DFT results

1. DyNi6Si4 (P-6m2): r²SCAN average interband ε2 from 800 to 2500 nm 32.6, ⟨σ_abs⟩/V over the 700–1350 nm band for a small sphere in H₂O 7.1 μm² per μm³, ⟨σ_abs⟩/V over the 400–700 nm band for a small sphere in H₂O 16.6 μm² per μm³
2. YHf2Ru3 (P4/mmm): r²SCAN V/N 17.7 Å³ per atom